formula & symmetry & method & electron band mass [m0] \\
\hline
rhombohedral K$_3$RbMgAs$_2$ & No. 160 & DFT (PBEsol) & 0.18 \\
monoclinic Bi$_2$AsP$_5$S$_{12}$ & No. 6 & DFT (LDA) & 0.39 \\
trigonal Mg$_3$Cd$_3$Se$_5$Te & No. 156 & DFT (PBEsol) & 0.11 \\
orthorhombic Na$_2$HgBr$_2$Cl$_2$ & No. 65 & DFT (PBEsol) & 0.37 \\